r²SCAN predicts that orthorhombic YNi2B2C (space group #69) has a near-Fermi-level density of states (DOS, window half-width ≈ 0.4 eV) of 0.411 states/eV per atom.
GGA-PBEsol predicts that a sheet of CdMnBrCl3 has an average electron effective mass of 0.90 m0.
GGA-PBEsol gives the zinc-blende Si0.5Ge0.5 (1 1 0) surface (15.7 Å film with H-terminated surfaces) a conduction band minimum below the vacuum level of 3.6 eV.
GGA-PBE predicts that C40 TaGe2 has a near-Fermi-level density of states (DOS, window half-width ≈ 0.2 eV) of 0.380 states/eV per atom.